Within rev-vdW-DF2, As2SSe2 [R-3m] is found to have a lowest zone-center optical phonon frequency (negative if imaginary) of 60.27 cm-1.

Ag₄SnSb [C2/m, no. 12] was studied in PBEsol, where its polycrystalline shear modulus in the Voigt-Reuss-Hill approximation equals 28.33 GPa, its Hill Young's modulus EH equals 76.47 GPa, its Poisson's ratio (Hill) equals 0.349, its polycrystalline longitudinal sound velocity equals 3.617 km s⁻¹, its transverse wave speed cT in a polycrystalline solid equals 1.740 km s⁻¹ and its Debye temperature from elastic wave velocities equals 215.0 K.

MgZn₂WN₄ [I-42m, no. 121] was studied in M11, where its theoretical band gap equals 8.82 eV.

Ti₅MoN₆ [P-3m1, no. 164] was studied in SevenNet-l3i5 (machine-learned potential) (remark: without LO-TO splitting), where its maximum zone-center phonon frequency (no LO-TO splitting) equals 599 cm-1.